We ran transition-state theory with Eckart tunneling on PW6B95-D3(BJ)//ωB97X-D3(BJ) on the gas-phase reaction Si(CH3)3(N(CH3)2) + Si(O)(OSiH3)3 → Si(CH2)(CH3)2(N(CH3)2) + Si(OH)(OSiH3)3 (second reactant: a molecular model of a non-bridging oxygen, which is an Si-O radical; surface modeled: silica) (remark: not checked against measurements; overstated, as the saddle lies below the reactants) and found that its log₁₀[k_∞(100 °C)/(cm³ molec⁻¹ s⁻¹)] is -13.6, its log₁₀[k_∞(200 °C)/(cm³ molec⁻¹ s⁻¹)] is -14.5, its log₁₀[k_∞(300 °C)/(cm³ molec⁻¹ s⁻¹)] is -15.0 and its log₁₀[k_∞(400 °C)/(cm³ molec⁻¹ s⁻¹)] is -15.4.

When the reaction Rh(CH2CHCHCH2)(Cp)* → Rh(CH2CHCHCH2)* + (Cp)* on Rh(211) is calculated with rev-vdW-DF2 (remark: this method puts whole depositions too far uphill), the reaction energy at infinite separation of the adsorbed species is -1.20 eV.

We ran r2SCAN+rVV10 on wurtzite AlN with Er on 16.7% of the cation sites (stress-free, one quasi-random Al40Er8N48 cell) (remark: this method missed its lab check) and found that its k_t² is 10.1 %.

We ran r2SCAN-D4/SMD//B3LYP-D4 on the aqueous cleavage of the Sn-O bond of Sn(CH3)(OH)2-OSn(OH)2CH3 (a cluster model of a tin-oxo resist) by F⁻ (3 further explicit waters, etchant at 1 mol/L, a path on which the metal first binds the new group) (remark: this method missed its lab check; the metal has fewer neighbors than in many solids, so may react far more easily than its film; the metal may hold too few waters; ωB97M-V's barriers on metals are below measured ones; forms with a further bridge, which can be much lower, were left out) and found that its Gibbs energy of activation at 25 °C taken as the largest increase from the reactants or any preceding minimum is 35.3 kJ/mol and its log10 k (Eyring, per bond, k in s⁻¹, 25 °C, 1 M etchant) is 6.6.

When the SiI3–TiSi2(131) adsorption system (Strukturbericht C54 substrate, Si/Ti termination, Miller indices in the a < b < c setting) is calculated with r2SCAN+rVV10//rev-vdW-DF2 (remark: the same calculation in rev-vdW-DF2 missed its lab check; some starts fell apart, so it may be short-lived), the ΔE_form with HI, SiH4 and H2 gases as the energy reference is -4.86 eV.

When the reaction Al (second layer) + Si (top layer) → Al (top layer) + Si (second layer) (direct exchange between the top two layers; the two bonded atoms swap places directly, with no adatom or vacancy to help) on clean Si(001)-(2×1) under −1.5% biaxial strain (2.29 nm² cell) is calculated with rev-vdW-DF2//r2SCAN+rVV10 (remark: not checked against measurements; the reference surface relaxed to a lower form), the activation energy is 1.09 eV and the backward reaction barrier is 1.48 eV.

When Ni2Ga3 (P-3m1) is calculated with TASK (remark: not checked against measurements), the ballistic-limit conductance per cross-sectional area, current crossing the (0001) plane is 0.459 ×10¹⁵ S/m², the ballistic-limit conductance per cross-sectional area, current crossing the (10-10) plane is 0.601 ×10¹⁵ S/m², the ballistic-limit conductance per cross-sectional area, current crossing the (11-20) plane is 0.590 ×10¹⁵ S/m², the ballistic-limit conductance per cross-sectional area, current crossing the (10-11) plane is 0.569 ×10¹⁵ S/m² and the average Sharvin conductance per unit area over all plane orientations is 0.557 ×10¹⁵ S/m².

We ran LDA on wurtzite-type Ga0.75Sc0.25N with charge-balanced vacancy concentrations of 2.08% on the cation sublattice and 2.08% on the N sublattice (stress-free, one quasi-random Ga35Sc12N47 cell, uniform polarization reversal through the layered hexagonal structure) and found that its P_s = ΔP/2 along the c axis is 114.6 μC/cm².

We ran HSE06 on P42/nmc-phase Hf0.5Zr0.5O2 with 12.5% Al and 6.25% Ge cation substitution, compensated by vacancies on 3.12% of the O sites (stress-free, one quasi-random Hf13Zr13Al4Ge2O62 cell) (remark: the same calculation in r2SCAN+rVV10 missed its lab check; the tetragonal cell is distorted, and is tetragonal only on average) and found that its mean static relative permittivity at constant strain is 25.1, its smallest principal component of the clamped static dielectric tensor is 19.7, its intermediate principal static κ at fixed strain is 24.4 and its largest principal static ε_r at constant strain is 31.1.

We ran LDA on ZrO2 in the polar orthorhombic Pca2_1 structure doped with Si at 3.12% of cation sites and containing uncompensated O vacancies at 1.56% of O sites (stress-free, one quasi-random Zr31SiO63 cell) (remark: not checked against measurements) and found that its mean static relative permittivity at constant strain is 25.0, its tr(ε_∞)/3 is 5.95, its static k value along the long a-axis at fixed strain is 21.4, its strain-clamped static dielectric constant ε_bb is 27.0 and its static dielectric constant along the polar c axis at fixed strain is 26.7.

When the reaction Co(Me2amd)2* → Co vacancy + Co(Me2amd)2(g) (Me2amd = N,N'-dimethylacetamidinate) at a top Co atom (originally bonded to 5 Cl) on CoCl2(10-14) facet (1.49 nm² cell) is calculated with HSE06-D3(BJ)//r2SCAN+rVV10 (remark: not checked against measurements; another spin state is close in energy), the ΔE_des of the etch product is 3.17 eV.

When the H_i-V_Si associate in zinc-blende SiGe (#216) (an ordered alloy, charge -1, spin 1, about C3v symmetry, nucleus: Ge with 4 Si at 2.40 to 2.42 Å, 4.09 Å from the atom with the most spin, mean of 6 alike) is calculated with HSE06 (remark: the isotropic part lacks core polarization), the smallest-magnitude principal value of the ⁷³Ge hyperfine tensor is -3.78 MHz, the ⁷³Ge hyperfine principal value A_2 (ordered by magnitude) is -3.90 MHz and the largest-magnitude principal value of the ⁷³Ge hyperfine tensor is -6.70 MHz.

When Hf0.5Zr0.5O2 with the monoclinic P21/c structure and 6.25% cationic substitution by Ge (clamped to the polar phase's (001) plane at +3% biaxial strain, in its own lowest orientation, one quasi-random Hf15Zr15Ge2O64 cell) is calculated with PBEsol (remark: not checked against measurements), the pseudocubic lattice parameter, shortest axis is 5.061 Å, the intermediate pseudocubic lattice parameter is 5.165 Å and the longest pseudocubic lattice parameter is 5.425 Å.

When free-standing single layer of 1T-PtS2 with one adsorbed aluminum atom is calculated with r2SCAN+rVV10 with spin–orbit coupling (remark: the same atoms are lower as another defect; such values missed their lab check), the (+2/+1) defect level above the top of the valence band is -0.49 eV, the (+2/+1) defect level below the bottom of the conduction band is 2.50 eV, the (+2/+1) charge transition level relative to the vacuum level is -7.09 eV, the (+1/0) defect level above the top of the valence band is 0.91 eV, the (+1/0) defect level below the bottom of the conduction band is 1.11 eV and the (+1/0) charge transition level relative to the vacuum level is -5.69 eV.

We ran PBE0-D3(BJ)/SMD//B3LYP-D4 with 12 explicit outer waters on the H⁺-consuming reaction of aqueous [TaO(OH)4(H2O)]⁻ with Cl⁻ yielding [TaOCl(OH)3(H2O)]⁻ + H2O (remark: not checked against measurements, and ωB97M-V/SMD's mean absolute error on binding constants is 1.8 log units) and found that its log K at 25 °C is 3.8.

We ran r2SCAN+rVV10 on a free-standing (100) film of 6 cation layers cut from polar orthorhombic (Pca21) ZrO2 (polar axis c, 1×2 cell, bare, doped with 1 Ge for Zr per 51 Å² cell, dopants in the outermost cation layer) (remark: this method missed its lab check; includes the doped film's leaving its phase with the dopants in the middle) and found that its segregation energy from the film's middle (negative if favorable) is -0.175 eV per Ge.